At the PBEsol level, Ge₃Si₃N₈ (#174) (+3% (0001) biaxial strain, out-of-plane dimension fixed) (remark: doubtful) shows a hole mass (harmonic mean over directions) of 2.199 m_e and an energy relative to the unstrained cell of 30.61 meV/atom.